DFT results

We ran r2SCAN on TaMoVCrC2 in Pm (2 + 2 superlattice) and found that its mean Cr–neighbor distance (3 nearest neighbors) is 2.002 Å and its mean V–neighbor distance (3 nearest neighbors) is 2.049 Å.